DFT results

Calculations on a neutral Ta vacancy in TaSnSe2 (space group P63/mmc) (32-atom cell, from the pure elements) with MACE-MPA-0 (machine-learned potential) yield a defect formation energy of 2.80 eV.
With optB88-vdW, we obtain for neutral titanium on the gallium site in TiRhPdGa (space group I-4m2, #119) (32-atom supercell, referenced to the pure elements) (remark: doubtful: it includes the strain energy of another functional's geometry) a defect formation energy of 0.64 eV.
Calculations on a neutral phosphorus vacancy (next to 2 Al and 2 In) in In2AlP3 (space group C222_1, #20) (24-atom supercell, referenced to the pure elements) with DFT-PBEsol yield a defect formation energy of 3.07 eV.
Calculations on a neutral O vacancy (next to 4 Zn) in MgZn5O6 (space group P2) (24-atom cell, from the pure elements) with DFT-PBEsol (remark: doubtful: it relaxed to a cell whose proportions differ from the given one's by over 8%) yield a defect formation energy of 3.87 eV.
With r2SCAN+SOC, we obtain for a neutral magnesium vacancy in MgScAu2 (space group Fm-3m, #225) (64-atom supercell, referenced to the pure elements) (remark: doubtful: it includes the strain energy of another functional's geometry) a defect formation energy of 1.91 eV.
With DFT-HSE06, we obtain for a neutral tellurium vacancy (site 3 of 3) in Pd3AuTe8 (space group C2/m, #12) (36-atom supercell, referenced to the pure elements) (remark: doubtful: it includes the strain energy of another functional's geometry) a defect formation energy of 0.80 eV.
With PET-OMat-S (machine-learned potential), we obtain for a neutral Ru vacancy (8-fold site) in Ru3Ir2Cu2Al3 (space group P-1) (30-atom cell, from the pure elements) a defect formation energy of 0.67 eV.
With r2SCAN+rVV10, we obtain for a neutral native chlorine interstitial in ZrSHCl (space group R3m, #160) (28-atom supercell, referenced to the pure elements) (remark: doubtful: it includes the strain energy of another functional's geometry) a defect formation energy of 2.87 eV.
With DFT-r2SCAN, we obtain for a neutral Se vacancy (site 4 of 7) in Cs3SnPSe7 (space group P-1) (24-atom cell, from the pure elements) (remark: doubtful: it includes the strain energy of another functional's geometry) a defect formation energy of 0.76 eV.
With DFT-r2SCAN, we obtain for a neutral native cobalt interstitial in CaCoF5 (space group C2/c, #15) (28-atom supercell, referenced to the pure elements) (remark: not the ground state; doubtful) a defect formation energy of -1.82 eV.
With mBEEF, we obtain for a neutral Hf vacancy (site 1 of 2) in Hf2TiGeO8 (space group Pmmm) (36-atom cell, from the pure elements) (remark: doubtful: it includes the strain energy of another functional's geometry) a defect formation energy of 16.55 eV.
With DFT-PBEsol, we obtain for a neutral antimony vacancy (site 2 of 3) in Ga7As2Sb5 (space group I-4m2, #119) (28-atom supercell, referenced to the pure elements) a defect formation energy of 2.69 eV.